Simulation summary

| crystal | symmetry | theory | remark | result |
|---|---|---|---|---|
| YScAg2 | P4/mmm | r2SCAN | - | real part of the dielectric function at 633 nm -2.8; absorptive part ε2 of the complex permittivity for 633 nm light 6.7 |
| BiAs3 | R-3m | r²SCAN+rVV10 | - | average QTAIM atomic volume of Bi 28.3 Å^3; average QTAIM atomic volume of As 25.5 Å^3 |
| WGa12Al6 | R-3 | r2SCAN | - | free-carrier plasma frequency 4.76 eV; rms electron group velocity at EF 6.95 ×10⁵ m/s; ρλ 16.0 ×10⁻¹⁶ Ω m²; lowest free-carrier plasma energy 4.61 eV; highest plasma frequency ωp in any direction 4.83 eV; product of resistivity and electron mean free path along the most favourable axis 15.5 ×10⁻¹⁶ Ω m² |
| CrMo2Se2S4 | R3m | r²SCAN+rVV10 | - | average QTAIM atomic volume of Cr 9.8 Å^3; average QTAIM atomic volume of Mo 12.5 Å^3; average QTAIM atomic volume of Se 24.0 Å^3; average QTAIM atomic volume of S 21.3 Å^3 |
| Er3Pd20P6 | Fm-3m | r2SCAN | - | G-modulus 39.9 GPa; tensile modulus 111 GPa; Poisson's ratio 0.39; ρ 10.4 g cm⁻³; inverse volume compressibility 169 GPa; elastic anisotropy (universal index) 0.25 |
| Ag3(AsF6)Cl2 | C2/m | r2SCAN | - | cell volume per atom 17 A^3/atom |
| SrNiGa | P4/nmm | r2SCAN | - | calculated Eg 0.0 eV |
| KReH2Cl8 | P-1 | r²SCAN+rVV10 | - | hole eff. mass (2° from a) 1.9 mₑ; mh* (10° from b) 15 mₑ |
| SiSe | C2 | r²SCAN+rVV10 | - | electric field gradient Vzz at Si -3.76 ×10²¹ V/m²; silicon electric field gradient (EFG) asymmetry parameter 0.72; electric field gradient Vzz at Se -35.6 ×10²¹ V/m²; selenium electric field gradient (EFG) asymmetry parameter 0.22 |
| RbNaCa2Nb4O13 | P4/mmm | r2SCAN | - | ⟨q_Bader⟩(Rb) 0.90 e; ⟨q_Bader⟩(Na) 0.91 e; ⟨q_Bader⟩(Ca) 1.66 e; ⟨q_Bader⟩(Nb) 2.87 e; ⟨q_Bader⟩(O) -1.28 e |
| Sc2PtGe2 | P4/mbm | r2SCAN | - | ⟨q_Bader⟩(Sc) 1.51 e; ⟨q_Bader⟩(Pt) -1.42 e; ⟨q_Bader⟩(Ge) -0.80 e |
| La2Sc3Ga4 | P21/c | r2SCAN | - | per-atom electron population of the occupied Ga(4s) states 1.2; Ga 4s-band center vs. EF (occupied states) -5.97 eV; per-atom electron population of the occupied Ga(4p) states 2.5; Ga 4p-band center vs. EF (occupied states) -1.48 eV |
| ZnSeO4 | Cmcm | r2SCAN | - | average QTAIM atomic volume of Zn 8.8 Å^3; average QTAIM atomic volume of Se 8.2 Å^3; average QTAIM atomic volume of O 14.0 Å^3 |
| KCuTeBr6 | C2 | HSE06 | - | calculated Eg (direct) 2.27 eV; calculated band-gap energy (incl. SOC) 1.99 eV; calculated minimum direct band gap with spin-orbit coupling 2.01 eV |
| CaPt4Bi12 | Im-3 | r²SCAN+rVV10 | - | G-modulus 17.9 GPa; tensile modulus 49.9 GPa; Poisson's ratio 0.39; ρ 11.3 g cm⁻³; inverse volume compressibility 76.3 GPa; elastic anisotropy (universal index) 1.1 |
| Co2NiRh5 | I4/mmm | r2SCAN | - | interband contribution to ε2 at 0.5 eV 132; interband contribution to ε2 at 0.75 eV 93; interband contribution to ε2 at 1 eV 64; interband contribution to ε2 at 1.25 eV 52; interband contribution to ε2 at 1.5 eV 41; interband contribution to ε2 at 2 eV 31 |
| CeUZn2Sb2O2 | P4mm | r2SCAN | - | cell volume per atom 21 A^3/atom |
| NbCoRuIr | Pmmm | r2SCAN | - | bulk modulus B0 259 GPa |
| trirutile NiTa2O6 | - | r²SCAN+U | - | average electron effective mass 2.00 mₑ |
| ordered Ba0.25Ca0.75Te | P6_3/mmc | r²SCAN+rVV10 | - | cell volume per atom 34 A^3/atom |
| Ta10W | C2/m | r2SCAN | - | interband contribution to ε2 at 3 eV 16; interband contribution to ε2 at 5 eV 15 |
| Y2CoP | Amm2 | r2SCAN | - | average QTAIM atomic volume of Y 16.4 Å^3; average QTAIM atomic volume of Co 23.6 Å^3; average QTAIM atomic volume of P 25.8 Å^3 |
| Ba2PdPt3Sb4 | P-4m2 | r2SCAN | - | free-carrier plasma energy without interband screening 4.11 eV; smallest principal Drude plasma energy ħω_p 2.42 eV; energy of the lowest-lying plasmon 12.12 eV; LSPR quality factor −ε′/ε″ (λ = 633 nm) 0.26; solar-weighted absorptance of an optically thick sample 45 %; visible transmittance T_vis at a film thickness of 10 nm 44 % |
| Ca4Mg2Ag5 | Ibam | r2SCAN | - | DOS(EF) 0.52 per eV per atom |
| (C4H8N10)Cl2·2H2O | P-1 | r²SCAN+rVV10 | - | dE_g/dP -5.6 meV/GPa; calculated derivative of the band gap with respect to ln V 0.10 eV; calculated dE_g^dir/d ln V -0.17 eV; inverse volume compressibility 17.5 GPa |
| Zn2(O2)F4 | C2/m | r²SCAN+rVV10 | - | electron effective mass at 20° from c* 11 mₑ; effective mass mn* for electrons 20° away from the a axis 28 mₑ; electron effective mass along b 29 mₑ |
| Rb3Cd2FeCl9 | C2/m | r²SCAN+U+rVV10 | - | m*h,a 21 mₑ |
| SrTeF6 | C2/m | r2SCAN | - | splitting of the top two valence bands 2.56 eV |
| Ca2SnS3 | P-3m1 | r2SCAN | - | DOS effective mass md* of the conduction band 0.54 mₑ; effective density of states in the conduction band at 300 K 1e+19 per cm³; energy offset of the second conduction band from the first 0.37 eV; mh* 0.56 mₑ; m*_DOS,h 0.55 mₑ; effective DOS Nv (T = 300 K) 1e+19 per cm³ |
| ScHf2AlC | P4/mmm | r2SCAN | - | average QTAIM atomic volume of Sc 11.1 Å^3; average QTAIM atomic volume of Hf 16.9 Å^3; average QTAIM atomic volume of Al 28.4 Å^3; average QTAIM atomic volume of C 14.9 Å^3 |
| Li3Ba2NbN4 | C2/c | HSE06 | - | calculated Eg (direct) 3.55 eV; calculated band-gap energy (incl. SOC) 3.42 eV |
| K5Pr4Si4O16F | I-4 | r2SCAN | 4f levels left out | energy above the ground-state hull 0.0 meV atom⁻¹; ρ 4.48 g cm⁻³ |